First-principles data

interstitial O atom in the vicinity of the a-HfO2/a-InGaZn4O7 interface, a-InGaZn4O7, distance to interface 1: 7.1 Å, bonded neighbors at q = 0: 1 In, 1 O, 1 Zn, at q = -2: 1 Ga, 1 In, 1 Zn
functional: TASK
remark: one site in one model; a metastable level in HSE06; the glass itself may hold the carrier; the defect moves or rebonds away from this site; the same calculation in HSE06 missed its lab check
transition level above valence band of amorphous InGaZn4O7 (0/-1): 0.79 eV

oxygen-vacancy–nitrogen complex near the interface of an amorphous Al2O3 film on amorphous InGaZn4O7, at a depth of 6.4 Å in amorphous InGaZn4O7 from interface 1
functional: HSE06
remark: one site in one model; includes a wider rearrangement of the stack; this method missed its lab check
transition level above valence band of amorphous InGaZn4O7 (+3/+2): 1.21 eV
transition level above valence band of amorphous InGaZn4O7 (+2/+1): 1.47 eV